Calculated properties

When Sc$_{6}$Zn$_{6}$SnSi$_{2}$ (#12) is calculated with r2SCAN meta-GGA, the density is 5.214 g/cm³, the mean distance to the nearest neighbour is 2.641 Å, the lattice constant a is 7.677 Å, the lattice constant b is 13.15 Å, the lattice constant c is 5.291 Å and the β of the conventional cell is 93.86 °. We ran r2SCAN meta-GGA on NiPd$_{5}$InSn (#38) and found that its density is 11.00 g/cm³, its mean distance to the nearest neighbour is 2.755 Å, its lattice constant a is 4.521 Å, its lattice constant b is 5.648 Å, its lattice constant c is 9.750 Å and its mean distance from Ni to its 12 nearest neighbours is 2.793 Å.